Computed values

We ran r2SCAN on Rb$_{2}$H$_{2}$S in C2/c and found that its mean distance from the S site to its 10 nearest neighbours is 3.377 Å.